Calculated properties

Calculations on the reaction [C2H3O2]* + HfCp2Me2 → Me* + [C2H3O2]Hf(C5H5)2Me (HfCp2Me2 = bis(cyclopentadienyl)dimethylhafnium) at a full inhibitor layer of acetic acid (bound by AcOH + OH* → C2H3O2* + H2O; 3.4 per nm²) on amorphous SiO2 with 4.1 OH per nm² (1.45 nm² cell) with r²SCAN+rVV10 (remark: not checked against measurements; a higher saddle may lie on the way; an unconfirmed saddle; one patch of a glass that a learned potential made; the slab has a lower form) yield a transition-state energy relative to the separated reactants of 0.30 eV and a transition-state energy relative to the adsorbed state of 1.10 eV.